DFT results

DFT (r2SCAN) run on Al2 As2 Te1 Zn1 (Cmc21) finished: bulk modulus B = 65 GPa
hybrid DFT (HSE06) run on Rb3Mg2BrCl6 (P4/mmm) finished: theoretical direct band gap = 5.84 eV
DFT (r2SCAN) run on Ce1 Hf1 O4 (I41/a) finished: volumetric mass density = 8.50 g/cm³, energy above the lowest-energy combination of other phases = 70 meV/atom, cohesive energy per atom = 7.31 eV per atom
DFT (r2SCAN) run on Al2 Cd2 Hf8 N5 (P3m1) finished: average volume per atom = 15.2 A^3/atom
DFT (r2SCAN) run on K2 Mg5 O30 Sb6 Sn1 Sr2 Te1 Ti1 (P3) finished: total magnetic moment per atom = 0.00 Bohr magnetons per atom
r2SCAN+rVV10 run on Ba2 C1 F12 K1 Li1 O3 Th4 (Cmmm) finished: total magnetic moment per atom = 0.00 Bohr magnetons per atom
DFT (r2SCAN) run on Al4 Be2 Co1 (Cmcm) finished: average volume per atom = 12.7 A^3/atom
DFT (PBEsol) run on Au4 Hf1 K2 Y1 (P4/mmm) finished: volumetric mass density = 9.46 g/cm³, energy above the lowest-energy combination of other phases = 161 meV/atom, Fermi-level density of states = 0.42 per eV per atom
DFT (r2SCAN) run on O3 Si1 Sn1 (P2/c) finished: self-trapping energy for holes = 0.61 eV, hole polaron level above the VBM = 1.46 eV
r2SCAN+rVV10 run on SrPdO3 (Pnma) finished: rigidity modulus = 70 GPa, E-modulus = 183 GPa
r2SCAN+rVV10, with faces that a learned potential relaxed and DFT didn't run on Co2AuSe4 (Fd-3m) finished: E_form of a 5 nm particle from MLFF-relaxed slabs not re-relaxed in DFT = -0.140 eV per atom
DFT (r2SCAN) run on Se1 Te1 W1 (P63mc) finished: total magnetic moment per atom = 0.00 Bohr magnetons per atom
r2SCAN+U run on Be3 Co1 Cu1 O5 (P63mc) finished: formation energy from the elements = -2.24 eV per atom
r2SCAN+rVV10 run on Ra3 Se1 Si3 Sn1 (Cc) finished: formation energy from the elements = -0.89 eV per atom
DFT (r2SCAN) run on (001) Ba3 O5 Ti1 surface (P4/nmm) finished: surface energy per unit area = 0.10 J m-2
DFT (r2SCAN) run on kravtsovite (PdAg2S) finished: bulk modulus B = 84 GPa
r2SCAN+U run on Al2 Co3 O6 (C2/m) finished: total magnetic moment per atom = 0.00 Bohr magnetons per atom
DFT (r2SCAN) run on (111) L21 Co2VAl surface finished: surface energy per unit area = 3.08 J m-2
DFT (r2SCAN) run on FeCo2B (Pnma), (121) surface finished: WF = 4.77 eV
the study of a defect (r2SCAN, against HSE06's band edges, with one trapped carrier's self-interaction removed) run on Cs3RbTlAl3S8 (Cc), Be on Al's site finished: dopant defect formation energy with EF at the centre of the gap = 0.70 eV
the study of a defect in HSE06 (with r2SCAN+rVV10's lattice and size correction) run on Ca1 Hg1 Mo2 O8 (P-1), H interstitial defect (H(i)) finished: min(ET − EV, EC − ET) for the deepest defect level in HSE06 = 0.50 eV, depth of the hydrogen interstitial donor level below the conduction band edge, from HSE06 = 0.50 eV, HSE06 formation energy of H_i⁺ at the VBM (H2 gas reference) = -2.05 eV
r2SCAN+rVV10 run on (100) Ru1 Te1 Ti1 surface (F-43m) finished: surface energy per unit area = 1.86 J m-2
DFT (r2SCAN) run on Ca8Cd7As6Se6 (Cm) finished: average volume per atom = 25.0 A^3/atom
r2SCAN+U run on (100) O2 W1 surface (Pna21) finished: surface energy per unit area = 1.93 J m-2
DFT (r2SCAN) run on (0001) C2 Tl1 Zr4 surface (P63/mmc) finished: WF = 4.52 eV
DFT (r2SCAN) run on (103) Al2 Fe1 Ga1 Mn2 surface (P4/mmm), slab: large finished: E_ads(H) from r2SCAN = -0.50 eV
r2SCAN+rVV10 run on Rb4Zr5O12 (R-3) finished: rigidity modulus = 34 GPa, E-modulus = 89 GPa
r2SCAN+rVV10 run on Ni2 Sc1 Te4 (P-3m1) finished: average volume per atom = 22.0 A^3/atom
DFT (r2SCAN) run on Ir1 Ni1 Si4 (Aea2) finished: formation energy from the elements = -0.42 eV per atom
HSEsol run on BaSrCu4O4 (I-4m2) finished: average volume per atom = 15.2 A^3/atom
DFT (r2SCAN) run on NiPb (P4/nmm) finished: average volume per atom = 20.8 A^3/atom
r2SCAN+rVV10 run on (10-13) B6 Er1 Ho1 W1 surface (P6mm) finished: surface energy per unit area = 2.45 J m-2